O vacancy near the amorphous ZrO2/amorphous Al2O3 interface, 5.7 Å deep in the a-ZrO2 layer measured from interface 1, bonded to 3 Zr by DFT-HSE06 (remark: one site in one model; the glass itself may hold the carrier; this method missed its lab check) -> thermodynamic transition level ε(+1/0) relative to the valence band maximum of amorphous ZrO2 4.47 eV, (+1/0) charge transition level below the CBM of amorphous ZrO2 0.60 eV, thermodynamic transition level ε(+1/0) relative to the valence band maximum of amorphous Al2O3 4.49 eV, (+1/0) charge transition level below the CBM of amorphous Al2O3 0.95 eV